First-principles data

At the GGA-PBEsol level, Ta2MoMn in Fm-3m (remark: without LO-TO splitting) shows a maximum zone-center phonon frequency (no LO-TO splitting) of 241 cm⁻¹. At the rigid-ion Morse (force field) level, ZrCa2O4 in No. 139 (remark: without LO-TO splitting) shows a maximum zone-center phonon frequency (no LO-TO splitting) of 978 cm⁻¹. According to MACE-MPA-0 (machine-learned potential), ZnB2O4 in No. 87 (remark: without LO-TO splitting) has a maximum zone-center phonon frequency (no LO-TO splitting) of 1052 cm⁻¹. At the GGA-PBEsol level, GaPt2Fe in No. 123 (remark: without LO-TO splitting) shows a maximum zone-center phonon frequency (no LO-TO splitting) of 219 cm⁻¹. According to r2SCAN meta-GGA, Co4FeNi5 in No. 123 (remark: without LO-TO splitting) has a maximum zone-center phonon frequency (no LO-TO splitting) of 265 cm⁻¹. According to SevenNet-l3i5 (machine-learned potential), Co5Ni3Ag2 in Amm2 (remark: without LO-TO splitting) has a maximum zone-center phonon frequency (no LO-TO splitting) of 297 cm⁻¹. At the PET-OMat-S (machine-learned potential) level, Mn7Fe2 in No. 189 (remark: without LO-TO splitting) shows a maximum zone-center phonon frequency (no LO-TO splitting) of 285 cm⁻¹. At the PET-OMat-S (machine-learned potential) level, SnSi7C2Ge6 in R3m (remark: without LO-TO splitting) shows a maximum zone-center phonon frequency (no LO-TO splitting) of 722 cm⁻¹. At the SevenNet-0 (machine-learned potential) level, AlLaBi2O6 in No. 123 (remark: without LO-TO splitting) shows a maximum zone-center phonon frequency (no LO-TO splitting) of 753 cm⁻¹. According to MACE-MPA-0 (machine-learned potential), Ca6HfS8 in Fm-3m (remark: without LO-TO splitting) has a maximum zone-center phonon frequency (no LO-TO splitting) of 291 cm⁻¹. According to MACE-MPA-0+D3(BJ) (machine-learned potential), C2H8Cl2N4Te2Zn in No. 2 (remark: without LO-TO splitting) has a maximum zone-center phonon frequency (no LO-TO splitting) of 3468 cm⁻¹. According to PET-MAD-S 1.6 (machine-learned potential), FrK2NbO4 in I-42m (remark: without LO-TO splitting) has a maximum zone-center phonon frequency (no LO-TO splitting) of 778 cm⁻¹. At the r2SCAN meta-GGA level, In2Au6Ge in No. 12 (remark: without LO-TO splitting) shows a maximum zone-center phonon frequency (no LO-TO splitting) of 155 cm⁻¹. At the MACE-MPA-0 (machine-learned potential) level, AgLiSi2 in No. 187 (remark: without LO-TO splitting) shows a maximum zone-center phonon frequency (no LO-TO splitting) of 585 cm⁻¹. At the MACE-MPA-0 (machine-learned potential) level, Fe4Sb5O13 in No. 2 (remark: not the ground state; without LO-TO splitting) shows a maximum zone-center phonon frequency (no LO-TO splitting) of 650 cm⁻¹. At the PET-MAD-S 1.6 (machine-learned potential) level, MgPbF4 in No. 63 (remark: without LO-TO splitting) shows a maximum zone-center phonon frequency (no LO-TO splitting) of 601 cm⁻¹.